monoclinic HfO2 (P21/c), Se on O's site, on the O site with 3 Hf neighbours at a mean 2.08 Å, net spin 0 μB at charge 0 and 1 μB at charge -1
functional: DD-r²SCAN
remark: such values missed their lab check
vertical photoionization energy for electron emission from charge state -1: 1.56 eV